a-In-Ga-O (cation ratio In:Ga = 1:2), Ga atom (bonded to 4 O at 1.81 to 1.93 Å), quenched sample no. 2, free of defects | r2SCAN with semicore states (remark: such values missed their lab check; a learned potential made the glass) | quadrupole coupling C_Q of ⁷¹Ga -24.5 MHz
h-BN (space group P63/mmc), interstitial H, at the measured lattice, charge 0, spin 1/2, about C3v symmetry, nucleus: N with 3 B at 1.45 Å, 3.26 Å from the atom with the most spin, mean of 3 alike | r2SCAN on HSE06 geometries (remark: this charge is never the stable one) | quadrupole coupling eQVzz/h of ¹⁴N 0.03 MHz | net spin on the atom (in its Voronoi cell) 0.013 electrons
gas-phase reaction V(NHtBu)4 → V(NH2)(NHtBu)3 + Me2C=CH2 | transition-state theory on PBE0-D3(BJ) (remark: not checked against measurements) | log10 of the high-pressure rate constant in s⁻¹ (200 °C) -17.4 | log10 of the high-pressure rate constant in s⁻¹ (300 °C) -12.0 | log10 of the high-pressure rate constant in s⁻¹ (400 °C) -8.2
amorphous In-Ga-Zn oxide (In:Ga:Zn = 5:1:6), interstitial H (charge 0; as H on metal; nearest metals Zn at 1.8 Å, Zn at 1.8 Å, In at 2.1 Å, Zn at 2.9 Å and In at 3.5 Å) | r2SCAN (remark: not checked against measurements; a learned potential made the glass; the structure isn't a minimum in HSE06; this form is never the stable one in HSE06) | standard deviation of the whole ESR pattern from In, Ga and H hyperfine splittings 16.8 mT | standard deviation of the whole ESR pattern from In, Ga and H hyperfine splittings (without the nucleus that adds most) 12.4 mT | participation ratio of the spin (as a share of a cell of about 160 atoms) 0.065
gas-phase PtCl2(CO)2 fragmentation yielding PtCl2(CO) and CO | B2GP-PLYP-D3(BJ)//ωB97X-D3(BJ) (remark: not checked against measurements) | bond dissociation energy at 0 K 1.91 eV
cubic Ta-Cr compound TaCr2 (space group Fd-3m), geometry optimized at the r²SCAN level | r2SCAN + Boltzmann transport with a constant mean free path (remark: this method missed its lab check) | apparent carrier density from the size of the mean Hall coefficient at 295 K 6.97 ×10²² cm⁻³ | Hall mobility at 295 K per nm of mean free path 0.870 cm²/(V s)
monolayer α-In2Se3, at +2% biaxial strain, in a form with sixfold metals and the middle anion moved towards a lower metal, on the polar form's lattice | LDA (remark: not checked against measurements) | energy relative to the polar form 34.02 meV per 5-atom cell
a-Ga-Zn-O (cation ratio Ga:Zn = 1:5), O atom (bonded to 4 Zn at 1.94 to 2.06 Å), quenched sample no. 1, free of defects | HSE06 on r2SCAN geometries (remark: such values missed their lab check; a learned potential made the glass) | quadrupole coupling C_Q of ¹⁷O -2.85 MHz
model of the nitrided Si(001)–SiO2 interface, O atom (bonded to 2 Si at 1.63 to 1.65 Å with an angle of 122°; 5.6 Å into the amorphous SiO2 from the interface) in a stack | HSE06 (remark: one small model of the interface) | intrinsic-atomic-orbital (IAO) charge of O (ground state) -0.92 e
bare TiN(100) surface, bis(cyclopentadienyl)ruthenium adsorbed, 1.16 nm² periodic slab, gas held at 10 Pa | transition-state theory on optB88-vdW//r2SCAN+rVV10 (remark: not checked against measurements) | log10 of the equilibrium fractional coverage by the intact molecule, ignoring reactions (250 °C) -5.5
CH3C(CH2)OH adsorbate on the Al/Co-terminated CoAl(110) facet | rev-vdW-DF2 (remark: this method missed its lab check on binding energies) | harmonic free energy of adsorption at 10 Pa (200 °C) -0.20 eV | harmonic free energy of adsorption at 10 Pa (300 °C) 0.09 eV | harmonic free energy of adsorption at 10 Pa (400 °C) 0.38 eV
tetragonal vanadium boride (V3B2) (space group P4/mbm) | r2SCAN (remark: not checked against measurements) | Fermi surface area summed over both spins 22.2 Å⁻² | mean Fermi velocity 4.67 ×10⁵ m/s | density of states at the Fermi level 0.308 states/(eV atom)